{"formula": "HgTl₂SnI₄(010) surface", "sg": "C2/m", "case": "film thickness 11.6 Å", "xc": "HSE12s", "remark": "doubtful: it includes the strain energy of another functional's geometry", "specific surface energy [J m⁻²]": 0.1}
{"formula": "hexagonal ditantalum nitride(101̄1) surface", "sg": "P3̄1m", "case": "film thickness 10.0 Å", "xc": "hybrid DFT (HSE06)", "remark": "doubtful: it includes the strain energy of another functional's geometry", "specific surface energy [J m⁻²]": 3.1}
{"formula": "SrPd2Sb", "sg": "Pnma", "case": "(010) surface, 10.6 Å film", "xc": "r²SCAN+SOC", "remark": "doubtful: it includes the strain energy of another functional's geometry", "specific surface energy [J m⁻²]": 1.0}
{"formula": "TiBi2", "sg": "I4/mcm", "case": "(101) surface, 11.2 Å film", "xc": "MACE-MPA-0 (machine-learned potential)", "specific surface energy [J m⁻²]": 0.6}
{"formula": "SrPdZnGe₂(100) surface", "sg": "I4̄m2", "case": "film thickness 4.3 Å", "xc": "DFT (r2SCAN)", "specific surface energy [J m⁻²]": 0.9}
{"formula": "Zr2ZnAl", "sg": "I4/mmm", "case": "(100) surface, 10.7 Å film", "xc": "hybrid DFT (HSE06)", "remark": "doubtful: it includes the strain energy of another functional's geometry", "specific surface energy [J m⁻²]": 1.7}
{"formula": "V₄Co₅(100) surface", "sg": "I4/mmm", "case": "film thickness 7.6 Å", "xc": "SevenNet-0 (machine-learned potential)", "specific surface energy [J m⁻²]": 2.9}
{"formula": "TaAlB(100) surface", "sg": "Cmcm", "case": "film thickness 8.2 Å", "xc": "DFT-PBEsol", "specific surface energy [J m⁻²]": 3.1}
{"formula": "tetragonal CePdAl₃(100) surface", "case": "film thickness 10.6 Å", "xc": "MS-PBEl", "remark": "doubtful: it includes the strain energy of another functional's geometry", "specific surface energy [J m⁻²]": 1.4}
{"formula": "PdAl₄Si(110) surface", "sg": "I4₁/amd", "case": "film thickness 8.4 Å", "xc": "r²SCAN+SOC", "remark": "doubtful: it includes the strain energy of another functional's geometry", "specific surface energy [J m⁻²]": 1.1}
{"formula": "TaW2Mo", "sg": "Immm", "case": "(010) surface, 8.9 Å film", "xc": "EAM (force field)", "specific surface energy [J m⁻²]": 2.3}
{"formula": "sodium diselenide(112̄0) surface", "sg": "P6₃/mmc", "case": "film thickness 11.6 Å", "xc": "DFT (LDA)", "remark": "doubtful: it includes the strain energy of another functional's geometry", "specific surface energy [J m⁻²]": 0.5}